[DFT-PBEsol] CoCu [P4/mmm], SL with (m, n) = (1, 1): N(E) within ~0.4 eV of EF = 1.062 states/eV per atom, spin polarization P close to the Fermi level = -70.06 %, maximum site-projected spin moment = 1.777 Bohr magnetons
[DFT-PBEsol] Co₃Si₂ [P-6m2]: theoretical density = 6.735 g/cm³, average nearest-neighbor distance = 2.253 Å, a = 3.750 Å, unit-cell parameter c = 4.717 Å, mean interatomic distance between silicon and its 3 nearest neighbouring atoms = 2.277 Å